Computed values

* the reaction RhCl(CO)* → RhCl* + CO* on Al/Rh-terminated RhAl(110) precovered with 4.0 Cl per nm², 1.01 nm² cell: r²SCAN+rVV10//rev-vdW-DF2 (remark: this method puts whole depositions too far uphill; the layer rearranges into a higher form than its reference, and a lower one may exist) reaction energy (each species adsorbed separately) 0.61 eV
* bare monoclinic ZrO2(-111), Cl atom (bonded to Si, and to Zr of the surface; one of 3 alike) of intact adsorbed Si2Cl6, coverage 0.75 per nm²: PBEsol ΔSCF on r²SCAN+rVV10 geometries (remark: its lab check passed, but had no case like this; at best metastable, as a reacted form is lower) core-level Cl 2p3/2 binding energy (from the vacuum level of the adsorbate-free surface, calibrated to one measured line) 204.62 eV
* gas-phase silylation MnCp2 + SiH4 → Mn(SiH3)Cp + CpH: transition-state theory with Eckart tunneling on ωB97M-V//ωB97X-D3(BJ) (remark: not checked against measurements; a ground state's spin is unsure) log10 of the reaction probability per collision (100 °C, high-pressure limit) -23.3, log10 of the reaction probability per collision (200 °C, high-pressure limit) -19.1, log10 of the reaction probability per collision (300 °C, high-pressure limit) -16.3, log10 of the reaction probability per collision (400 °C, high-pressure limit) -14.3
* (NH2 + H)/AlN(10-10) at a coverage of one NH2 on each surface Al and one H on each surface N, reaction NH2* + H2O2 → OOH* + NH3 (surface group's replacement), computational cell spanning 0.93 nm^2: HSE06-D3(BJ)//r²SCAN+rVV10 (remark: not checked against measurements; other bonds change too) activation barrier (from the adsorbed state) 0.82 eV, transition-state energy (relative to the separated reactants) 0.07 eV, reverse barrier (from an intermediate) 0.21 eV
* gaseous AsFBr2, name: dibromofluoroarsine: binary-encounter-Bethe (BEB) theory on G0W0 levels//ωB97X-D3(BJ) (remark: not checked against measurements) total electron-impact ionization cross section at 12 eV 0.486 Å², total electron-impact ionization cross section at 15 eV 2.36 Å², total electron-impact ionization cross section at 20 eV 5.38 Å², total electron-impact ionization cross section at 30 eV 9.34 Å², total electron-impact ionization cross section at 50 eV 12.3 Å², total electron-impact ionization cross section at 70 eV 12.7 Å²
* reaction Rh(C2H4)2(Cp)* + O* → Rh(cyclo[CCHCHCHCH])(C2H4)2* + OH* on Rh(100): optB88-vdW//rev-vdW-DF2 (remark: this method puts whole depositions too far uphill; an adsorbate's ring lies on the surface, and has nearly left its metal) reaction energy (each species adsorbed separately) -0.71 eV
* Ge, substitutional iron, at the measured lattice, charge -2, spin 2, about D2d symmetry, nucleus: Ge with 4 Ge at 2.44 to 2.46 Å, 3.97 Å from the atom with the most spin, mean of 8 alike: r²SCAN on HSE06 geometries (remark: the isotropic part lacks core polarization) isotropic ⁷³Ge hyperfine coupling a -4.13 MHz, axial ⁷³Ge hyperfine coupling b (A∥ = a + 2b) -0.27 MHz
* 2H-MoS2 (P63/mmc) with Cl on 1.56% of the S sites (5.8×10²⁰ cm⁻³), bulk layered crystal, periodic array of neutral dopants, at the undoped r2SCAN+rVV10 lattice, site symmetry m, no spin-orbit coupling: TASK on r²SCAN+rVV10 geometries (remark: not checked against measurements; the band edge that is followed isn't the host's outermost in this method) calculated band gap of the undoped host 1.225 eV
* amorphous Ga-Zn oxide (Ga:Zn = 1:1), Zn atom (bonded to 4 O; 3.73 Å from the defect) at an O vacancy holding one H (charge +1; as H on metal; the missing O was bonded to 1 Ga and 3 Zn; nearest metals Zn at 1.9 Å, Zn at 1.9 Å, Ga at 2.0 Å, Zn at 2.4 Å and Zn at 3.7 Å): HSE06 on r²SCAN geometries (remark: such values missed their lab check; a learned potential made the glass) quadrupole coupling C_Q of ⁶⁷Zn -11.3 MHz
* a-InGaZnO (In:Ga:Zn = 1:3:6), Zn atom (bonded to 4 O; 3.28 Å from the defect) at an O vacancy with one H 4.0 Å away (charge -1; as H on metal; the missing O was bonded to 2 Ga and 2 Zn; the metals nearest to the vacant site are Ga at 1.3 Å, Zn at 1.8 Å, Zn at 2.0 Å, Zn at 3.1 Å and Ga at 3.6 Å): DFT-r2SCAN (remark: such values missed their lab check; a learned potential made the glass; metals trap two of the electrons, and in HSE06 such forms are almost never as stable as charge +1; includes a lasting rearrangement of the glass) quadrupole coupling C_Q of ⁶⁷Zn 10.3 MHz, field-gradient asymmetry η 0.38
* bimolecular gas-phase exchange SiH(OCH3)3 + AlH3 → SiH2(OCH3)2 + AlH2(CH3O): transition-state theory with Eckart tunneling on r²SCAN-D4//ωB97X-D3(BJ) (remark: not checked against measurements; overstated, as the saddle lies below the reactants) log10 of the rate constant in cm³ molecule⁻¹ s⁻¹ (100 °C, high-pressure limit) -9.4, log10 of the rate constant in cm³ molecule⁻¹ s⁻¹ (200 °C, high-pressure limit) -9.7, log10 of the rate constant in cm³ molecule⁻¹ s⁻¹ (300 °C, high-pressure limit) -10.3, log10 of the rate constant in cm³ molecule⁻¹ s⁻¹ (400 °C, high-pressure limit) -10.8
* the aqueous equilibrium [Hf(HPO4)(H2O)6]²⁺ ⇌ [Hf(HPO4)(OH)(H2O)4]⁺ + H2O + H⁺, ligand, in any protonation state: phosphate: PBE0-D3(BJ)/SMD//B3LYP-D4 with 12 explicit outer waters (remark: the same calculation in ωB97M-V/SMD missed its lab check; the method's mean absolute error on like measurements is 2.2 log units) pKa at 25 °C -1.8
* gas-phase ligand exchange AlH(CH3CH(CH3)O)(CH3) + SiH4 → AlH2(CH3CH(CH3)O) + SiH3CH3: transition-state theory with Eckart tunneling on ωB97M-V//ωB97X-D3(BJ) (remark: not checked against measurements) log10 of the reaction probability per collision (100 °C, high-pressure limit) -20.8, log10 of the reaction probability per collision (200 °C, high-pressure limit) -17.5, log10 of the reaction probability per collision (300 °C, high-pressure limit) -15.3, log10 of the reaction probability per collision (400 °C, high-pressure limit) -13.7
* gas-phase ion-pair formation e⁻ + Ti(CH2tBu)Cl3 → TiCl3⁻ + CH2tBu⁺ (rearranged) + e⁻: ωB97M-V//ωB97X-D3(BJ) (remark: not checked against measurements) thermochemical threshold energy at 0 K 6.22 eV
* sphalerite-type Zn0.67Mg0.33O with Sn occupying 4.17% of the cation sublattice and compensating vacancies occupying 4.17% of it, 0 GPa, Zn28Mg16Sn2O48 quasirandom supercell, single configuration: DFT-r2SCAN (remark: not checked against measurements) lattice constant a 4.581 Å
* ordered inverse spinel Zn2SnO4 (P4122, tetragonal), substitutional potassium impurity at the tin site: DD-RSH-CAM (remark: this charge state isn't settled) distance from the K atom to its nearest neighbour, O (charge +3) 2.41 Å, displacement of the K atom from the lattice site (charge +3) 2.03 Å, distance from the K atom to its nearest neighbour, O (charge +2) 2.47 Å, displacement of the K atom from the lattice site (charge +2) 1.81 Å, distance from the K atom to its nearest neighbour, O (charge +1) 2.43 Å, displacement of the K atom from the lattice site (charge +1) 1.66 Å
* ordered Hf0.5Zr0.5O2 (Pc, monoclinic), substitutional sulfur impurity at the oxygen site, O site, CN = 2 Hf + 2 Zr, ⟨d⟩ = 2.19 Å, M = 0 μB (q = +6) and 1 μB (q = +5): HISS (remark: it has rearranged away from the named sites; one charge is never the lowest (negative U); an unsure charge correction; a lower structure may be missing; this method missed its lab check) transition level above valence band (+6/+5) 3.70 eV, transition level below conduction band (+6/+5) 2.79 eV
* second transition state in the aqueous cleavage of the Si-O bond of Si(C2H5)(CH3)2-OSiH3 (a cluster model of a silylated oxide or low-k film) by F⁻, 3 further explicit waters, etchant at 1 mol/L, associative path; at this point: Si-O breaks: B3LYP-D4/C-PCM Si-O distance (bond to the leaving group) 2.208 Å, magnitude of the imaginary frequency 72 cm-1
* gaseous Co(OMe)2, name: dimethoxocobalt: G0W0@ωB97X-D3(BJ)//ωB97X-D3(BJ) (remark: not checked against measurements) binding energy of occupied level 13 (counted from the highest, with levels of like energy grouped) 14.9 eV, binding energy of occupied level 14 (counted from the highest, with levels of like energy grouped) 15.3 eV, binding energy of occupied level 15 (counted from the highest, with levels of like energy grouped) 15.3 eV, binding energy of occupied level 16 (counted from the highest, with levels of like energy grouped) 15.4 eV, binding energy of occupied level 17 (counted from the highest, with levels of like energy grouped) 16.2 eV, binding energy of occupied level 18 (counted from the highest, with levels of like energy grouped) 16.5 eV
* gaseous Sb(tBu)Cl2, name: (tert-butyl)dichloroantimony: G0W0@ωB97X-D3(BJ)//ωB97X-D3(BJ) binding energy of occupied level 1 (counted from the highest, with levels of like energy grouped) 9.2 eV
* a single W adatom on Ta(110) with Cr in a quarter of its top layer: transition-state theory on r²SCAN+rVV10 with PBEsol's prefactor (remark: not checked against measurements; the added element's arrangement is assumed; the prefactor is assumed, and may be tenfold off) rate per path of exchange with a surface atom (25 °C) 5.9e-07 s⁻¹, rate per path of exchange with a surface atom (100 °C) 0.0032 s⁻¹, rate per path of exchange with a surface atom (250 °C) 56 s⁻¹, rate per path of exchange with a surface atom (400 °C) 13000 s⁻¹
* SiO2(101) (α-cristobalite, 4.9 single silanols/nm²), band of the Zn-O stretch of O bonded to Hf and Zn (mixed with the bend of OH bonded to Hf and Si; the lower in wavenumber of 2 such; one mode per cell) at the reacting site after the step Hf-O-H* + ZnEt2 → Hf-O-ZnEt* + C2H6 (earlier: HfCl4 binds at O-H and loses Cl as HCl, then H2O replaces the grafted group's Cl with OH, releasing HCl (three times)), slab model with a cell area of 1.6 nm²: rev-vdW-DF2 (remark: such values missed their lab check in r2SCAN+rVV10; the product may have lower forms; less sure, as it couples to atoms that were held) harmonic wavenumber 455 cm-1
* bare TiN (100) substrate, C atom (in C10H24N3W; bonded to 3 H and C; one of 6 alike) of the adsorbed product of the step W(NtBu)2(NMe2)2 → W(NtBu)2(NMe2)* + NMe2*, 0.86 nm⁻² coverage: RPBE ΔSCF on r²SCAN+rVV10 geometries (remark: its lab check passed, but had no case like this; the product may have lower forms; the hole is probably overscreened in this small cell) core-level C 1s binding energy (from the Fermi level, calibrated to one measured line) 285.53 eV
* a-InGaZnO (In:Ga:Zn = 2:3:1), In atom (neighbours O at 2.07, 2.08, 2.09, 2.24, 2.25 and 2.41 Å; nearest metal Ga at 3.09 Å; 7.07 Å from the defect) at an O vacancy holding one H (charge 0; as H on metal; the missing O was bonded to 1 In and 2 Ga; nearest metals Ga at 1.7 Å, In at 2.2 Å, Ga at 2.4 Å, Ga at 3.4 Å and Ga at 3.8 Å): HSE06 on r²SCAN geometries (remark: a learned potential made the glass; this form is never the stable one in HSE06) net s spin on the atom (in its PAW sphere) 0.002 electrons, net p spin on the atom (in its PAW sphere) 0.003 electrons, net d spin on the atom (in its PAW sphere) 0.002 electrons
* rearranged bare-surface C54-TiSi2(001) with 3.8 F atoms per nm² adsorbed, in-plane supercell area: 1.57 nm2: r²SCAN+rVV10 (remark: a rebuilt layer, which a real surface needn't reach) mean Bader charge before the modification (surface Ti bonded to 1 F of the added atoms) 1.25 e, mean Bader charge after the modification (surface Ti bonded to 1 F of the added atoms) 1.54 e, mean length of the intact back bonds to Si, Ti before the modification (surface Ti bonded to 1 F of the added atoms) 2.636 Å, mean length of the intact back bonds to Si, Ti after the modification (surface Ti bonded to 1 F of the added atoms) 2.771 Å
* Mg3CdTe4 (P-43m), interstitial Cl, an ordered alloy: G0W0 from r²SCAN + r²SCAN+rVV10 relaxation energies (remark: a lower state may be missing; spin-orbit coupling matters here, and is left out; the host's gap may be too narrow; the guest may have taken a host atom's site; not converged with the cell's size; not checked against measurements) transition level above valence band (+1/-1) 1.07 eV
* gas-phase protolysis Pt(CH3)2(cod) + HN(CH3)2 → Pt(N(CH3)2)(CH3)(cod) + CH4, cod: 1,5-cyclooctadiene: transition-state theory with Eckart tunneling on ωB97M-V//ωB97X-D3(BJ) (remark: this method missed its lab check on rates) log10 of the reaction probability per collision (100 °C, high-pressure limit) -27.6, log10 of the reaction probability per collision (200 °C, high-pressure limit) -23.4, log10 of the reaction probability per collision (300 °C, high-pressure limit) -20.5, log10 of the reaction probability per collision (400 °C, high-pressure limit) -18.4
* interstitially incorporated Rh in amorphous Sc2O3, mean over the most stable site of each cell: DD-PBE0 on r²SCAN geometries (remark: not checked against measurements; a learned potential made the glass) transition level above valence band (+3/+2) 2.45 eV, transition level above valence band (+2/+1) 2.93 eV, transition level above valence band (+1/0) 3.84 eV, transition level above valence band (0/-1) 3.93 eV
* aqueous cleavage of the Si-N bond of Si(OSi(OH)3)(OH)2-NHSiH3 (a cluster model of nitride with silica on it) by H2F3⁻, 3 extra explicit H2O, [etchant] = 1 M, associative pathway: PBE0-D3(BJ)/SMD//B3LYP-D4 (remark: this method missed its lab check) Gibbs energy of the reactant complex relative to the separated reactants (25 °C) 7.0 kJ/mol, Gibbs energy of the first transition state relative to the separated reactants (Si-F forms, 25 °C) 36.1 kJ/mol, Gibbs energy of the intermediate relative to the separated reactants (adduct, 25 °C) -21.0 kJ/mol, Gibbs energy of the second transition state relative to the separated reactants (Si-N breaks, 25 °C) -8.9 kJ/mol, Gibbs energy of the product complex relative to the separated reactants (25 °C) -60.9 kJ/mol
* Ag (Fm-3m, cubic), nitrogen at an interstitial site, ground-state configuration, N adjacent to 6 Ag, N2 gas as the N reservoir: r²SCAN+rVV10 on rescaled r²SCAN geometries (remark: the same calculation in r2SCAN missed its lab check on heats of solution) solution energy (without zero-point energy) 3.06 eV, solution energy (with zero-point energy from r2SCAN) 3.05 eV
* perovskite SrTiO3:Pb (4 Pb_Sr per 8 f.u.), single SQS cell, stress σ = 0, SG P42mc, pseudocubic setting with a ≤ b ≤ c: r²SCAN+rVV10 (remark: not checked against measurements; omits the quantum motion that keeps real SrTiO3 non-polar; includes local shifts around the defects) mean polar displacement of Ti along a 0.000 Å, mean polar displacement of Ti along b 0.000 Å, mean polar displacement of Ti along c 0.206 Å
* zinc-blende GaAs (F-43m), Ga on As's site next to Ga on As's site, charge +1, spin 1/2, about Cs symmetry, nucleus: Ga with 5 Ga at 2.38 to 2.91 Å, part of the defect, 2.91 Å from the atom with the most spin: r²SCAN on HSE06 geometries (remark: the ground state is unsure; the isotropic part lacks core polarization; in a test radical the isotropic part was over 25% off the all-electron value) isotropic ⁶⁹Ga hyperfine coupling a 6.66 MHz, axial ⁶⁹Ga hyperfine coupling b (A∥ = a + 2b) -3.31 MHz